Compound  Method  Result
Sc_Mo defect 4.4 Å below the Mo(110) surface  rev-vdW-DF2  z(Sc) − z(top atoms of clean surface) -4.36 Å; Sc displacement from the ideal lattice site 0.01 Å; shortest Sc–Mo distance 2.77 Å; Sc Bader charge 1.20 e; maximum atomic displacement d<sub>max</sub> in the host 0.05 Å
Si-terminated CoSi<sub>2</sub>(111) surface with one Si atom at 6.1 Å depth replaced by Sc  rev-vdW-DF2  z(Sc) − z(top atoms of clean surface) -6.05 Å; Sc displacement from the ideal lattice site 0.04 Å; shortest Sc–Co distance 2.42 Å; shortest Sc–Si distance 2.75 Å; Sc Bader charge 1.32 e; maximum atomic displacement d<sub>max</sub> in the host 0.20 Å
substitutional Sc atom in the top layer of Ru(0001)  rev-vdW-DF2  z(Sc) − z(top atoms of clean surface) 0.52 Å; Sc displacement from the ideal lattice site 0.52 Å; shortest Sc–Ru distance 2.82 Å; Sc Bader charge 1.39 e; maximum atomic displacement d<sub>max</sub> in the host 0.06 Å